trigonal TiSTe (space group #164), using the MoSTe cell parameters / PBE / total magnetic moment per atom 0.02 Bohr magnetons per atom
trigonal Cu2Co3 (space group #164), ε = +3.6% along [0001], all other strain components zero / BLYP / total magnetic moment per atom 0.93 Bohr magnetons per atom
Ni2SbAsO6 (space group Cmcm) / r2SCAN / total magnetic moment per atom 0.00 Bohr magnetons per atom
cubic ZrFeF6 (space group #225) / MS2 / total magnetic moment per atom 0.50 Bohr magnetons per atom
rhombohedral copper metasilicate (space group #155) / LDA+U / total magnetic moment per atom 0.20 Bohr magnetons per atom
cubic VMg4N4 (space group #215), +2.4% equibiaxial strain in (001) / PBE / total magnetic moment per atom 0.11 Bohr magnetons per atom
hexagonal dicobalt silicide (space group #194), using the Pd2Si cell parameters / PBE (remark: doubtful) / total magnetic moment per atom 0.67 Bohr magnetons per atom
orthorhombic InNiF5 (space group #63) / r2SCAN / total magnetic moment per atom 0.00 Bohr magnetons per atom